DFT results

We ran PBEsol ΔSCF on HSE06 geometries on an O atom (bonded to 1 Si at 1.59 Å and 1 Ga at 1.81 Å with an angle of 125°; 4.3 Å from the defect's centre; 1.0 Å into the amorphous SiO2 from the interface at the Ga face (0001) of GaN) at an N vacancy with added O (charge -1; 1.4 Å into the GaN from the interface at the Ga face (0001) of GaN) in a stack of SiO<sub>2</sub>/GaN stack with interfaces on the polar GaN faces (remark: atoms' shifts narrowly missed their lab check; one small model of the interface) and found that its change in the same atom's O 1s binding energy on introducing the defect is -1.33 eV, its initial-state term of ΔE<sub>B</sub>(O 1s) relative to the same atom in the defect-free model is -1.60 eV and its final-state contribution to the O 1s core-level shift relative to the same atom without the defect is 0.27 eV.
When an O atom (bonded to 1 H at 0.97 Å and 2 Al at 1.83 to 1.90 Å; bonded to the added H; 1.7 Å into the amorphous Al2O3 from the interface) at W on In's site with added H (charge +4; at the interface) in a stack of In<sub>2</sub>O<sub>3</sub>(001) (bixbyite, Ia-3) with an amorphous Al<sub>2</sub>O<sub>3</sub> overlayer is calculated with r²SCAN ΔSCF on HSE06 geometries (remark: atoms' shifts narrowly missed their lab check; one small model of the interface; includes a wider rearrangement of the stack), the change in the same atom's O 1s binding energy on introducing the defect is 3.30 eV.